| Formula | Symmetry | Method | Computed offset of the absorption onset above the band gap [eV] | Direct absorption onset at α = 10 μm⁻¹ [eV] | Direct-transition absorption coefficient α(589 nm) [per μm] | Maximum theoretical PV efficiency for a 0.5-micrometer-thick absorber (direct absorption only) [%] |
|---|---|---|---|---|---|---|
| monoclinic Tl2NpGeSe4 | P2/m, monoclinic | r2SCAN+rVV10 shifted to the HSE06 gap | 0.30 | 2.18 | 6.1 | 23.7 |
| tetragonal Ra2PoO | P4/nmm, tetragonal | r2SCAN shifted to the HSE06 gap + SOC | 0.09 | 2.84 | 3.0 | 22.8 |
| triclinic Sr2CoTcO6 | P-1, triclinic | r2SCAN+U shifted to the HSE06 gap | 0.09 | 1.50 | 9.8 | 28.8 |
| orthorhombic AgBiTe2 | Pnma, orthorhombic | r2SCAN+rVV10 shifted to the HSE06 gap | 0.39 | 1.66 | 37 | 22.1 |